Computed values

LDA gives Ca2Os3Zn in No. 194 a G of 50 GPa and a modulus of elasticity of 137 GPa.

r²SCAN predicts that Hg2Nb2O7 pyrochlore has a G of 75 GPa and a modulus of elasticity of 195 GPa.

r²SCAN predicts that Hf2TaO2N3 in Cmcm has a G of 92 GPa and a modulus of elasticity of 242 GPa.

r²SCAN predicts that SrRh6As4 in P-6m2 has a G of 66 GPa and a modulus of elasticity of 175 GPa.